First-principles data

(2×1)-reconstructed Si(100) surface with one H per dimer atom, to which 1.7 HF per nm² are then added, recoil ejection of F from the surface, one trajectory with 7.781 eV imparted along the outward normal to F lying 0.13 Å below the uppermost atom and held to the surface by 1 F-Si bond, 1.18 nm² surface cell at 0 K
functional: r²SCAN molecular dynamics
kinetic energy of the F along the normal (at 6.26 fs): 6.36 eV
kinetic energy of the F along the normal (at 13.45 fs): 4.45 eV
kinetic energy of the F along the normal (at 20.51 fs): 3.17 eV
kinetic energy of the F along the normal (at 31.01 fs): 1.96 eV
kinetic energy of the F along the normal (at 43.01 fs): 1.32 eV
kinetic energy of the F along the normal (at 58.01 fs): 0.97 eV